zinc-blende gallium phosphide in No. 216, substitutional palladium on the gallium site, charge 0, spin 3/2, about Td symmetry, nucleus: P with 4 Ga at 2.36 to 2.37 Å, 5.94 Å from the atom with the most spin, mean of 12 alike by r²SCAN on HSE06 geometries (remark: the ground state is unsure; the isotropic part lacks core polarization) => A$_{iso}$(³¹P) 17.2 MHz, dipolar ³¹P hyperfine coupling T (A∥ = A$_{iso}$ + 2T) 4.14 MHz
zinc-blende indium phosphide, complex of substitutional magnesium on the indium site and a phosphorus-on-indium antisite, charge 0, spin 1/2, about C1 symmetry, nucleus: P with 1 P at 2.27 Å and 3 In at 2.61 to 2.68 Å, 4.0 Å from the atom with the most spin by HSE06 (remark: the isotropic part lacks core polarization) => A$_{iso}$(³¹P) 78.4 MHz, dipolar ³¹P hyperfine coupling T (A∥ = A$_{iso}$ + 2T) 16.5 MHz